{"formula": "HfNAt", "sg": "Pmmn", "xc": "rVV10", "calculated minimum direct band gap [eV]": 1.145}
{"formula": "Pb7S3Se4", "sg": "C2/m", "xc": "DFT-HSE06", "calculated minimum direct band gap [eV]": 0.800}
{"formula": "MgSO4", "sg": "I41/amd", "case": "(110) face, 4.7 Å slab", "xc": "mTASK", "remark": "doubtful: the result may have an error that comes from the set-up or the analysis", "calculated minimum direct band gap [eV]": 8.316}
{"formula": "Sr2NF", "sg": "Fd-3m", "case": "(001) surface, 7.9 Å film", "xc": "DFT-HSE06", "calculated minimum direct band gap [eV]": 1.584}
{"formula": "Mg2SSe", "sg": "I-42d", "xc": "GAM", "calculated minimum direct band gap [eV]": 3.006}
{"formula": "Lu2TlF7", "sg": "Cmmm", "case": "(100) face, 6.9 Å slab", "xc": "DFT-r2SCAN", "calculated minimum direct band gap [eV]": 5.893}
{"formula": "Cd2HgSSe2", "sg": "I-4m2", "case": "(100) face, 4.3 Å slab", "xc": "TASK", "calculated minimum direct band gap [eV]": 2.427}
{"formula": "ZnSb2", "sg": "P43212", "case": "(001) surface, 10.5 Å film", "xc": "DFT-r2SCAN", "calculated minimum direct band gap [eV]": 1.453}